DFT results

a RbAgO(101) [I4/mmm]/MoSe2(0001) [P63/mmc] junction, coincidence cell 2 was studied in r2SCAN+rVV10, where its interfacial work of separation equals 0.215 J/m2, its shortest nearest-neighbor distance across the interface equals 3.26 Å and its interfacial dipole equals -1.54 eV. a Sc2C(0001) [P-3m1]/AgAlSe2(101) [I-42d] junction was studied in r2SCAN+rVV10 (remark: this method failed a lab check: work of separation), where its interfacial work of separation equals 2.05 J/m2. Within r2SCAN+rVV10, Pca21 ZrO2(100) on P21/c TaON(100) is found to have an interfacial work of separation of 3.08 J/m2, a shortest nearest-neighbor distance across the interface of 2.05 Å and an interfacial dipole of -0.637 eV. a Tm(0001) [P63/mmc]/Hf2S(0001) [P63/mmc] junction, coincidence cell 2 was studied in r2SCAN+rVV10, where its interfacial work of separation equals 3.53 J/m2, its shortest nearest-neighbor distance across the interface equals 2.55 Å and its Φ(film) − Φ(substrate) equals -2.55 eV. an YSi2(10-11) [P6/mmm]/Nb3Sn(100) [Pm-3n] junction was studied in r2SCAN+rVV10, where its interfacial work of separation equals 3.17 J/m2, its shortest nearest-neighbor distance across the interface equals 2.48 Å and its Φ(film) − Φ(substrate) equals 0.475 eV. Within r2SCAN+rVV10, F-43m BP(111)B on P63/mmc Al5C3N(0001) is found to have an interfacial work of separation of 1.95 J/m2, a shortest nearest-neighbor distance across the interface of 1.64 Å and an interfacial dipole of 2.81 eV. a Ba2CaWO6(001) [I4/m]/Ge(100) [Fd-3m] junction was studied in r2SCAN+rVV10, where its interfacial work of separation equals 1.20 J/m2, its shortest nearest-neighbor distance across the interface equals 1.90 Å and its interfacial dipole equals -3.19 eV. a TiSi(210) [Pnma]/TiC(100) [Fm-3m] junction was studied in r2SCAN+rVV10, where its interfacial work of separation equals 2.10 J/m2, its shortest nearest-neighbor distance across the interface equals 1.90 Å and its Φ(film) − Φ(substrate) equals -0.196 eV. a CdTe(110) [F-43m]/Y2Ge2O7(101) [P43212] junction, coincidence cell 2 was studied in r2SCAN+rVV10, where its interfacial work of separation equals 0.704 J/m2, its shortest nearest-neighbor distance across the interface equals 2.22 Å and its interfacial dipole equals 0.244 eV. Within r2SCAN+rVV10, R-3m SnSb2Te4(0001) on R-3 CaPtF6(01-12) is found to have an interfacial work of separation of 0.160 J/m2, a shortest nearest-neighbor distance across the interface of 2.98 Å and an interfacial dipole of 0.119 eV. Within r2SCAN+rVV10, an AlTi4N3(0001) [P63/mmc]/LaSb(100) [Fm-3m] junction is found to have an interfacial work of separation of 2.36 J/m2, a shortest nearest-neighbor distance across the interface of 2.72 Å and a Φ(film) − Φ(substrate) of 0.998 eV. a SrRuO3(010) [Pnma]/WC(10-10) [P-6m2] junction was studied in r2SCAN+rVV10, where its interfacial work of separation equals 2.83 J/m2, its shortest nearest-neighbor distance across the interface equals 1.97 Å and its Φ(film) − Φ(substrate) equals -0.508 eV.